First-principles data

Task: estimate the HSE06 on r²SCAN geometries result for an O atom (bonded to 3 In; 3.71 Å from the defect) at interstitial H (charge -1; as a hydroxyl; nearest metals In at 2.6 Å, In at 2.7 Å, In at 2.8 Å, In at 2.9 Å and In at 3.0 Å) in amorphous In2O3 (remark: such values missed their lab check; a learned potential made the glass; metals trap two of the electrons, and in HSE06 such forms are almost never as stable as charge +1; includes a lasting rearrangement of the glass).
Answer: ¹⁷O NMR quadrupolar coupling parameter C_Q -4.57 MHz

Q: What does HSE06-D3(BJ)//r²SCAN+rVV10 give for the reaction [C5HF6O2]* + RuO4 → [C5HF6O2]O2RuO2* at a full inhibitor layer of hexafluoroacetylacetone (enol) (bound by Hhfac + NH2* → C5HO2F6* + NH3; 1.7 per nm²) on amorphous Si3N4 with 4.3×10¹⁴ cm⁻² NH2 and 4.3×10¹⁴ cm⁻² NH (1.16 nm² cell) (remark: not checked against measurements; its edge-sharing tetrahedra may be unusually reactive; one patch of a glass that a learned potential made; the slab has a lower form)?
A: The transition-state energy referenced to the reactants at infinite separation is 0.08 eV and the activation energy Ea referenced to the adsorbed state is 0.44 eV.

Task: estimate the r²SCAN+rVV10 result for (cyclopentadienyl)tris(dimethylamido)hafnium adsorbed on a full inhibitor layer of benzenethiol (bound by PhSH → C6H5* + S* + ½ H2; 1.9 per nm²) on clean Ru(0001) (1.57 nm² cell).
Answer: minimum H(molecule)–S(inhibitor) distance 2.83 angstrom, elevation of the precursor's Hf above the highest non-hydrogen atom of the undisturbed layer 3.7 angstrom and sum of the Bader net atomic charges over the adsorbed molecule 0.00 e

Task: estimate the r²SCAN-D4//ωB97X-D3(BJ) result for the reaction TaO(NH2)(g) + e⁻ → Ta(NH2)⁺(g) + O(g) + 2e⁻ (remark: not checked against measurements; a ground state's spin is unsure).
Answer: thermochemical onset at 0 K 14.93 eV

Q: What does HSE06 + one-dimensional multiphonon theory give for N_O–V_O in ZnGaInO4 (P2/m) (with its cations ordered, on the O site with 2 Ga + 2 Zn neighbours at a mean 2.03 Å and the O site with 3 In + 1 Zn neighbours at a mean 2.12 Å, net spin 1 μB at charge +2 and 0 μB at charge +1, in a metastable form at charge +1) (remark: the pair isn't bound at some charges; such values missed their lab check badly, and real capture can be far faster)?
A: The electron-capture cross section of the +2 charge state at 300 K, direct multiphonon process is 3.3e-14 cm², the electron-capture cross section of the +2 charge state at 150 K, direct multiphonon process is 3.6e-14 cm², the electron-capture cross section of the +2 charge state at 450 K, direct multiphonon process is 3.2e-14 cm², the nonradiative electron capture coefficient at 300 K, direct multiphonon emission, for a center initially in charge state +2 is 7.7e-07 cm³/s, the thermal activation energy of σn near 300 K, electron capture at q = +2 is 0.00 eV and the hole capture cross-section σp at 300 K via direct multiphonon emission, defect charge q = +1 before capture is 1.7e-19 cm².

Q: What does TASK on r²SCAN geometries give for P-4m2 Si3Ge with 12.5% P substitution on the Ge sublattice (1.5×10²¹ cm⁻³) (ordered alloy, periodic array of neutral dopants, at the undoped r2SCAN lattice, no spin-orbit coupling) (remark: the same calculation in HSE06 missed its lab check)?
A: The optical effective mass along the c axis (undoped host, rigid bands, same electron concentration) is 0.487 m0 and the m_opt,⊥c (undoped host, RBA, matched electron concentration) is 0.438 m0.

Q: What does ωB97M-V//r²SCAN+rVV10 give for SiH2I2 adsorbed on hydroxylated hexagonal La2O3(0001), with 10.0 OH per nm² (coverage 0.83 per nm², intact) (remark: not checked against measurements; partly dissociated, with a bond stretched by over 18%; distant slab atoms move, so it may depend on the cell's size; one of several forms of this termination; the surface is metastable, as it has a lower form; at best metastable, as a reacted form is lower in r2SCAN+rVV10; a bond of the surface opens)?
A: The adsorption energy E_ads (negative = exothermic) is -1.35 eV.

Task: estimate the PBE0-D3(BJ)/SMD//B3LYP-D4 result for Ge–H bond cleavage in GeH3-H by OH⁻ in aqueous solution (3 further explicit waters, etchant at 1 mol/L, associative path) (remark: this method missed its lab check; no saddle was found, so a constrained structure stands in for it).
Answer: free energy of the second transition state (Ge–H bond breaking) relative to the isolated reactants at 25 °C 119.1 kJ/mol

Task: estimate the HSE06 on r²SCAN geometries result for an In atom (bonded to 5 O; to 6 O without the defect; 2.56 Å from the defect) at an O vacancy holding two H (charge +2; as one H on metal and a hydroxyl; the missing O was bonded to 3 In and 1 Zn; nearest metals In at 2.1 Å, In at 2.1 Å, In at 2.6 Å, Zn at 2.7 Å and In at 3.6 Å) in amorphous oxide with a metal composition of In:Ga:Zn = 5:1:3 (remark: such values missed their lab check, which had only other elements; a learned potential made the glass; includes a lasting rearrangement of the glass; the sign means little, as η is near 1).
Answer: quadrupole coupling constant C_Q of ¹¹⁵In -167 MHz

Task: estimate the r²SCAN-D4/SMD//B3LYP-D4 with 12 explicit outer waters result for the conversion of [ReO3(OH)(H2O)] to [ReO3F(H2O)2] by uptake of one HF molecule in water (remark: not checked against measurements, and ωB97M-V/SMD's mean absolute error on binding constants is 1.8 log units; a species may have a lower form).
Answer: log_10 K (25 °C) 3.0

Q: What does r2SCAN give for V_O–H_i in ferroelectric orthorhombic HfO2 (charge +1, at a 3-fold site of O, C1 symmetry, local vibrational mode: the 3rd highest of 3) (remark: the H fills the vacancy; may lie within the host's longitudinal optical band)?
A: The ω_harm is 821 cm⁻¹.

Task: estimate the RPBE//PBE0-D3(BJ) result for the gas-phase reaction Zr(N(CH3)2)3Cp → Zr(N(CH3)2)3 + Cp (remark: not checked against measurements).
Answer: ΔrH(298 K) 306.1 kJ/mol

Q: What does r2SCAN give for interstitial N2 in a-InGaZnO with In:Ga:Zn = 3:1:1 (charge 0, as an N2 molecule, with N bonded to no metal, and N bonded to no metal) (remark: a learned potential made the glass)?
A: The interatomic distance in the N–N bond is 1.095 angstrom, the harmonic frequency of the defect's highest localized mode with the host clamped is 2381 cm⁻¹ and the ⟨q_Bader⟩ of those N atoms is -0.04 e.

Q: What does ωB97M-V//r²SCAN+rVV10 give for the ligand transfer F* + SiCl4 → Cl* + SiFCl3, which hands Cl to a top Al atom (originally bonded to 4 F and 2 O) on amorphous-phase AlOF (1.39 nm² cell) (remark: r2SCAN+rVV10 missed its lab check on barriers; a lower path may exist; one site of one small amorphous model; the starting site has a lower form)?
A: The activation energy Ea, referenced to the adsorbed state is 1.20 eV, the energy of the TS referenced to the separated reactants is 0.65 eV, the reverse barrier from the adsorbed products is 1.62 eV and the overall activation barrier including product desorption (maximum energy increase from any state to a subsequent one) is 1.20 eV.

Task: estimate the rev-vdW-DF2 on r²SCAN+rVV10 geometries result for the reaction Ta-O + NH3 → Ta-NH2 + H-O of one molecule with one Ta-O bond in amorphous phase of Ta2O5 (at one 2.04 Å bond picked for a low transition state, with the attacked Ta bonded to 6 O, and the leaving O to 2 Ta at an angle of 110° to the bond) (remark: the same calculation in r2SCAN+rVV10 missed its lab check on reaction energies; a learned potential made the glass; other bonds change too; the search is unsure in glasses with a metal; the attacked bond doesn't fully break).
Answer: reaction energy ΔE referenced to the isolated molecule and the bare glass, negative if favorable 0.15 eV

Q: What does CCSD(T)//ωB97X-D3(BJ) give for gaseous AlH2(NEtMe) (name: (ethylmethylamido)dihydridoaluminium) (remark: not checked against measurements; the ion is at best metastable)?
A: The adiabatic EA is -0.05 eV and the anion VDE is 0.57 eV.